Be$_2$SiC$_2$ [P$\bar{4}$m2, no. 115] was studied in HSE06, where its calculated least direct gap equals 1.79 eV.
Ba$_8$As$_5$H [I$\bar{4}$, no. 82] was studied in HSE06, where its calculated band gap equals 1.9 eV.